First-principles data

[r2SCAN] Cu (Fm-3m), substitutional-interstitial Mo-B pair (Mo on the Cu site), 108-site supercell, 4.11 Å apart, sharing 1 host neighbour, B beside 6 Cu: shortest boron-copper distance = 1.92 Å